According to a mean-field microkinetic model on optB88-vdW//rev-vdW-DF2 (worse than guessing on published processes), (MeCp)Ir(COD)/HI thermal ALD of Ir on Ir(111) with an extra H₂ step at the end of every cycle (doses: 10 Pa for 2 s then 100 Pa for 10 s then 100 Pa for 10 s, with 5 s purges, cod: 1,5-cyclooctadiene) (remark: this model missed its lab check; the model has no sink for the precursor's carbon, so any that stays limits growth; no growth of Ir; that may be false, as this functional puts deposition too far uphill; not yet steady) has a net Ir atom uptake per ALD cycle at 200 °C of 0.0050 atoms/nm².